Calculations on SnGe2O6 [P42/mnm, no. 136] (temperature: 900, bands: hse06, carriers: holes, doping: 19) with strained cells' stresses (r2SCAN) yield a longitudinal modulus, as AMSET was given it of 401 GPa. With DFT (r2SCAN), we obtain for MgHgSnSiP4(101) [I-4, no. 82] (remark: may be polar) a surface energy of 0.79 J/m2.